Computed values

Formula, Case, Functional, Remark, Al 2p core-level binding energy shift from the defect-free crystal [eV]
alpha-Al2O3, "H(i)-O(i) associate, charge -1, atom: Al with 7 O at 1.87 to 2.26 Å, 1.9 Å from the defect", PBEsol ΔSCF on r2SCAN geometries, "such values missed their lab check, which had only other elements", -0.34